When an O atom (bonded to 3 Ga; 1.92 Å from the defect) at an O vacancy (charge +2; the missing O was bonded to 4 Ga; nearest metals Ga at 2.1 Å, Ga at 2.2 Å, Ga at 2.3 Å, Ga at 2.4 Å and Ga at 3.3 Å) in Ga2O3 in the amorphous state is calculated with HSE06 on r2SCAN geometries (remark: such values missed their lab check; a learned potential made the glass), the quadrupole coupling C_Q of ¹⁷O is 4.12 MHz.
When a freestanding 0.99 nm (110) film of CuAl2 [I4/mcm, tetragonal] (ordered nitrogen adsorption at 4.9 atoms/nm² on the upper face of a slab of 9 atomic planes, each side ending in Al initially 1.35 Å from the Al plane beneath, conduction along [001] at 300 K) is calculated with r²SCAN (remark: not checked against measurements), the ballistic conductance per width is 6.85 G₀/nm, the ballistic conductance per cross-sectional area is 0.537 ×10¹⁵ S/m², the ratio to the bulk's ballistic conductance per area is 0.482, the ratio to the bulk's conductivity (at the same constant relaxation time) is 0.248 and the ratio to the clean film's ballistic conductance (along the same crystal direction) is 0.589.
We ran ωB97M-V//r2SCAN+rVV10 on a full inhibitor layer of pivalic acid (bound by tBuCOOH + NH2* → C5H9O2* + NH3) on amorphous Si3N4 with 4.3 NH2 and 4.3 NH per 100 Å² of surface (A = 1.16 nm², θ = 3.4 molecules nm⁻²) (remark: r2SCAN+rVV10 missed its lab check on layers' densities and losses; one patch of a glass that a learned potential made; the slab has a lower form) and found that its mean reaction energy per molecule is -0.73 eV and its reaction energy of putting back the most weakly held molecule is -0.50 eV.
We ran r2SCAN on HSE06 geometries on the point defect V_{O} in α-quartz SiO2 (charge -1, spin 1/2, about C1 symmetry, nucleus: O with 2 Si at 1.60 to 1.61 Å, 3.79 Å from the atom with the most spin) (remark: a lower, rearranged state exists) and found that its quadrupole coupling eQVzz/h of ¹⁷O is -5.30 MHz and its net spin on the atom (in its Voronoi cell) is 0.021 electrons.
We ran RPBE on Cu2HfIn [Fm-3m, cubic] (remark: not checked against measurements) and found that its Fermi surface area summed over both spins is 23.8 Å⁻², its mean Fermi velocity is 7.32 ×10⁵ m/s and its density of states at the Fermi level is 0.343 states/(eV atom).
We ran HSE06+D3(BJ)//r2SCAN+rVV10 on a 4-atom Al cluster on bare Si(100), with buckled dimers (p(2×2)) (unreacted with the surface) (remark: the same calculation in r2SCAN+rVV10 missed its lab check; the flat form isn't level) and found that its energy of the heaped or upright form less the flat-lying form is 1.67 eV.
We ran LAK ΔSCF on r2SCAN geometries on an O atom (bonded to 2 Al at 1.83 to 1.91 Å and 1 Y at 2.26 Å; bonded to the added Y; 4.2 Å into the amorphous Al2O3 from the electrode's outer plane) at Y on Al's site (3.6 Å into the amorphous Al2O3 from the electrode's outer plane) in a stack of amorphous Al2O3 between TiN(001) electrodes with 5.2 more O per nm² (remark: atoms' shifts narrowly missed their lab check; one small model of the interface; the stack has a lower, rebuilt form; includes a wider rearrangement of the stack; atoms move off their sites; the shift's zero is unsure by a few tenths of an eV) and found that its core-level O 1s binding-energy shift (relative to the mean line 3 to 5.5 Å from the metal in the amorphous Al2O3 without the defect) is -0.83 eV.
We ran r²SCAN on Mn at the (10-11)[1-210] symmetric tilt grain boundary in hcp Ru (one solute atom per 0.66 nm²) (remark: this method missed its lab check) and found that its segregation energy from a substitutional site in bulk Ru (negative if bound) (most stable site) is -0.24 eV.
When the gas-phase dissociative ionization e⁻ + CrOF2 → CrF2 + O⁺ + 2 e⁻ is calculated with CCSD(T)//ωB97X-D3(BJ) (remark: not checked against measurements; a large triples correction), the thermochemical threshold energy at 0 K is 18.66 eV.
We ran r2SCAN-D4//ωB97X-D3(BJ) on the gas-phase dissociative ionization e⁻ + Ge(OEt)2 → Ge(OEt) + OEt⁺ (rearranged) + 2 e⁻ (remark: not checked against measurements) and found that its thermochemical threshold energy at 0 K is 10.20 eV.
When the gas-phase unimolecular decomposition of the C2Cl4 cation to CCl2CCl + Cl⁺ (parent molecule: tetrachloroethylene) is calculated with ωB97M-V//ωB97X-D3(BJ) (remark: not checked against measurements), the dissociation energy at 0 K is 7.79 eV.
We ran r2SCAN+rVV10 on (001)-oriented polar orthorhombic Hf0.5Zr0.5O2 (space group Pca2_1) between short-circuited (110)-oriented tungsten electrodes (8 cation planes thick, ordered alloy, bcc W strained to fit the film, abrupt single-domain model, polarization counted from cubic fluorite, with W in place of all the outermost cations and 1 O added for each outermost cation at its top interface, polarized away from the top interface, at the interface that the polarization points toward) (remark: not checked against measurements; the film became distorted at an interface) and found that its areal density of contacts from the film's O to the electrode's W is 8.8 per nm², its shortest length of contacts from the film's O to the electrode's W is 2.01 Å, its mean length of contacts from the film's O to the electrode's W is 2.08 Å, its areal density of contacts from the film's Zr to the electrode's W is 15.1 per nm², its shortest length of contacts from the film's Zr to the electrode's W is 2.84 Å and its mean length of contacts from the film's Zr to the electrode's W is 3.27 Å.
We ran r²SCAN on the (31-43) twin boundary of WC (WC structure) (remark: not checked against measurements) and found that its work of separation is 5.02 J/m².
When wurtzite GaN with Hf on 18.8% of the cation sites and compensating vacancies on 6.25% of the cation sites (stress-free, one quasi-random Ga36Hf9N48 cell) is calculated with LDA (remark: not checked against measurements), the static permittivity perpendicular to c (at fixed strain) is 10.83 and the static permittivity along c (at fixed strain) is 16.51.
We ran LAK on r2SCAN geometries on a Zn atom (bonded to 5 O and 1 H; to 6 O without the defect; 1.87 Å from the defect) at an O vacancy holding one H (charge -1; as H on metal; the missing O was bonded to 1 Ga and 3 Zn; nearest metals Ga at 1.6 Å, Zn at 1.6 Å, Ga at 2.0 Å, Ga at 3.2 Å and Ga at 3.3 Å) in In-Ga-Zn oxide (amorphous, 1:3:2 metal atomic ratio) (remark: such values missed their lab check; a learned potential made the glass; it may ionize in a larger cell; metals trap two of the electrons, and in HSE06 such forms are almost never as stable as charge +1) and found that its quadrupole coupling C_Q of ⁶⁷Zn is 10.5 MHz.
We ran transition-state theory on r2SCAN+rVV10 on the reaction Si-O + H2O → Si-OH + H-O of one molecule with one Si-O bond in amorphous CaMgSi2O6 (at one 1.61 Å bond picked for a low transition state, with the attacked Si bonded to 4 O, and the leaving O to 1 Si and 3 Ca at angles of 94°, 105° and 136° to the bond) (remark: not checked against measurements; a learned potential made the glass; other bonds change too; the search is unsure in glasses with a metal; the highest of 2 saddles; the attacked bond doesn't fully break; no tunnelling or back reaction) and found that its log10 of the rate per bond in s⁻¹ (in equilibrium with the gas at 1 bar, 400 °C) is 2.5 and its log10 of the rate per bond in s⁻¹ (in equilibrium with the gas at 1 bar, 900 °C) is 3.4.